DFT-r2SCAN run on Ba₃Cu₂Ga₂ (C2/m, No. 12) finished: volume per atom = 31 Å^3/atom